We ran r2SCAN on Mo at the Σ7 (0001) twist grain boundary in hcp Ru (substituting for Ru 3.2 Å from the boundary plane, one solute atom per 1.33 nm²) (remark: this method missed its lab check) and found that its segregation energy ΔE_seg from a bulk Ru substitutional site (negative if bound) is -0.05 eV.